Formula	Case	Method	Remark	Result
tetragonal CrO₂(100)/tetragonal Ba₂PbO₄(001)	-	r2SCAN+rVV10	-	shortest distance across 2.64 Å; interface dipole 2.43 eV
TaC/c-BN(110) interface	-	r2SCAN	-	interface energy 4.15 J/m²
a-ZrO₂ with a crystalline CdNb overlayer, with 2 interfacial O atoms per nm²	-	r2SCAN	a learned potential made the glass; this method failed its lab check	effective work function 4.024 eV
P42/nmc ZrO2(001) on P-43m Cu3TaSe4(100)	-	r2SCAN+rVV10 with HSE06 band edges	-	valence offset (film less substrate) -3.83 eV; conduction offset (film less substrate) -0.53 eV
a-Zn₀.₆Si₀.₄O₁.₄ deposited on 4H-SiC	-	r2SCAN with hybrid band edges	a learned potential made the glass; this method failed a lab check: barrier for electrons	electron barrier 0.269 eV
ErPt₂/AlN(0001̄) interface	-	r2SCAN with HSE06 band edges	this method failed its lab check; 4f levels left out	electron barrier 1.86 eV; hole barrier 3.75 eV
a-Ba₂Ta₂O₇ deposited on GaN	-	r2SCAN with hybrid band edges	a learned potential made the glass; this method failed a lab check: barrier for electrons	electron barrier 1.898 eV
Ca(001) deposited on β-gallia-structured Ga₂O₃(100)	-	r2SCAN+rVV10	-	spacing 1.07 Å
crystalline Cu3Ir on amorphous Al2O3 with 7 O/nm² between them	-	r2SCAN	a learned potential made the glass	work function of the parted electrode 5.692 eV; unrelaxed work of separation 2.088 J/m²
ScPd on GaN(0001)	-	r2SCAN with HSE06 band edges	this method failed its lab check	electron barrier 0.50 eV; hole barrier 2.65 eV
tetragonal YSi₂(001)/monoclinic ZnAs₂(100)	-	r2SCAN+rVV10	-	shortest distance across 2.40 Å; interface dipole 0.27 eV
ScIn₃/InGaP₂(001) interface	-	r2SCAN	-	interface energy 0.03 J/m²
TiNi₂Ga/diamond(111) interface	-	r2SCAN	-	interface energy 3.04 J/m²
tetragonal LaOCl(001)/1L WSe₂	-	r2SCAN+rVV10	this method missed its lab check	static permittivity of the film's bulk crystal along the normal 10.5; electronic permittivity of the film's bulk crystal along the normal 3.95
a-HfO₂ with a Lu₃Zn overlayer	-	r2SCAN with HSE06 band edges	a learned potential made the glass; doubtful	hole barrier 4.587 eV
Al(111) deposited on Ta₂O₅(100)	-	r2SCAN+rVV10 with HSE06 band edges	-	electron barrier 0.47 eV
F-43m NbRuSb(110) on F-43m TiNiSn(110)	-	r2SCAN+rVV10	-	work of separation 4.42 J/m²; shortest distance across 2.53 Å; interface dipole -0.11 eV
a-ZrO₂ with a crystalline Ru₃W overlayer, with 4.5 interfacial O atoms per nm²	-	r2SCAN with HSE06 band edges	a learned potential made the glass; doubtful	hole barrier 3.482 eV
HfSi/CdSe(0001̄) interface	-	r2SCAN with HSE06 band edges	this method failed a lab check: a barrier's change between two contacts on one III–V crystal; this method failed a lab check: a barrier's change between two nitrides or other such compounds on Si or Ge	electron barrier 0.77 eV; hole barrier 0.64 eV
cubic RuAl(110)/rhombohedral KLaS₂(101̄4)	-	r2SCAN+rVV10 with HSE06 band edges	this method failed a lab check: a barrier's change between two metals on one substrate	electron barrier 0.98 eV; hole barrier 2.47 eV
Pm-3m Ca3BiN(110) on Pbam Ca2SnO4(101)	-	r2SCAN+rVV10 with HSE06 band edges	-	valence offset (film less substrate) 4.27 eV; conduction offset (film less substrate) 0.51 eV
a-HfSiO₄ with a largely disordered AuSr overlayer	-	r2SCAN with HSE06 band edges	a learned potential made the glass; doubtful	hole barrier 5.133 eV
C in place of Si at the interface of Y3Si5(0001) on Si(111)	1.3×10¹⁴ per cm²	r2SCAN	another sort of site lies lower; an idealized interface; this method failed its lab check	segregation energy (from the interior of Si) -0.06 eV; segregation energy (from the interior of Y3Si5) -0.57 eV; partition energy (inside Y3Si5 less inside Si) 0.51 eV; shift of the electron barrier (doped less clean) 0.03 eV
cubic GaP(111)B with a rhombohedral YOF(0001) overlayer	-	r2SCAN+rVV10 with HSE06 band edges	-	valence offset (film less substrate) -2.90 eV; conduction offset (film less substrate) 1.54 eV
YH₂/6H-SiC(0001) interface	-	r2SCAN	-	interface energy 1.52 J/m²
Co-for-Ti substitution at the Ti₅Si₃/Si interface, Ti₅Si₃(0001) ∥ Si(111)	areal density 1.95 × 10¹⁴ cm⁻²	r2SCAN	another sort of site lies lower; a nearly equal site gives another shift; the contact is strongly strained; an idealized interface; this method failed its lab check	energy relative to the main interface site (in place of Si, in the interior of Si) 2.06 eV; energy relative to the main interface site (as an interstitial, in the interface) -0.44 eV; energy relative to the main interface site (in place of Ti, in the first atomic layer of Ti5Si3) 0.00 eV; energy relative to the main interface site (in place of Ti, in the third atomic layer of Ti5Si3) 0.34 eV; energy relative to the main interface site (as an interstitial, in the interior of Ti5Si3) 0.12 eV
monoclinic Cu₂SiS₃(010)/α-Bi₂Ti₄O₁₁(100)	-	r2SCAN+rVV10	-	work of separation 0.46 J/m²; shortest distance across 1.68 Å; interface dipole 0.98 eV
a-Ba₀.₅Ge₀.₅O₁.₀₉N₀.₂₇ deposited on GaN	-	dielectric-dependent PBE0	a learned potential made the glass	calculated insulator gap 4.775 eV
orthorhombic LaRh(010)/rhombohedral Ba₂NF(101̄4)	-	r2SCAN+rVV10	-	shortest distance across 2.46 Å; interface dipole 1.74 eV
HfSi on Si(001), with segregated Ge	-	r2SCAN	-	interface energy 1.81 J/m²
orthorhombic Na₂S₅(011)/orthorhombic YAlO₃(100)	-	r2SCAN+rVV10	-	work of separation 0.41 J/m²; shortest distance across 2.30 Å; interface dipole -0.95 eV
B replacing Al or Ga at the interface of Al₀.₂₅Ga₀.₇₅As grown on GaAs(001)	areal density 1.56 × 10¹⁴ cm⁻²	HSE06	-	segregation energy (from the interior of GaAs) -0.02 eV; segregation energy (from the interior of Al0.25Ga0.75As) 0.00 eV; partition energy (inside Al0.25Ga0.75As less inside GaAs) -0.02 eV; shift of the band offsets (Al0.25Ga0.75As less GaAs) 0.00 eV